First-principles data

- InGaZnO4 in a low-density amorphous state at 5.53 g/cm³, In atom (bonded to 5 O; 3.92 Å from the defect) at an O vacancy holding one H (charge -1; as H on metal; the missing O was bonded to 1 Ga and 2 Zn; nearest metals Ga at 1.8 Å, Zn at 2.1 Å, Zn at 2.6 Å, In at 2.9 Å and Ga at 3.1 Å): r2SCAN (remark: such values missed their lab check, which had only other elements; a learned potential made the glass; the structure isn't a minimum in HSE06; it may ionize in a larger cell; metals trap two of the electrons, and in HSE06 such forms are almost never as stable as charge +1; includes a lasting rearrangement of the glass) ¹¹⁵In NMR quadrupolar coupling parameter C_Q 160 MHz, EFG tensor asymmetry 0.48